With ωB97X-D3(BJ), we obtain for gaseous SbClBr2 (name: dibromochloroantimony) a Sb-Cl distance of 2.322 Å, a Sb-Br distance (center to ligand) of 2.467 Å, a Br-Sb-Br angle of 97 degrees, a smallest Br-Sb-Cl angle of 97 degrees and a largest Br-Sb-Cl angle of 98 degrees.